Calculated properties

compound  theory  remark  thermochemical threshold at 0 K [eV]
gas-phase negative ion formation via e⁻ + SiFBr2I → SiBr2I⁻ + F  ωB97M-V//ωB97X-D3(BJ)  not checked against measurements  3.08
gas-phase dissociative electron attachment e⁻ + SnMe3(OAc) → SnMe2(OAc) + CH3⁻  ωB97M-V//ωB97X-D3(BJ)  not checked against measurements  2.93
gas-phase dissociative electron attachment e⁻ + Si(NMe2)(OH) → Si(OH)⁻ + NMe2  CCSD(T)//ωB97X-D3(BJ)  not checked against measurements  3.65
gas-phase dissociative ionization e⁻ + Y(vinyl)Cl2 → YCl2⁺ + C2H3 + 2 e⁻  r2SCAN-D4//ωB97X-D3(BJ)  not checked against measurements  9.86